Simulation summary

BaMn2Fe4O11 in P6_3/mmc was studied in r²SCAN+U, where its largest local moment equals 3.95 Bohr magnetons, its net magnetization equals 0.24 T and its FM stabilisation energy against the most favourable competing order equals -99 meV per magnetic atom.
Within r²SCAN+rVV10, VCd3Zn4Sn8Sb16 in P1 (remark: the magnetic order is undecided) is found to have a largest local moment of 2.41 Bohr magnetons, a net magnetization of 0.03 T and a FM stabilisation energy against the most favourable competing order of 1 meV per magnetic atom.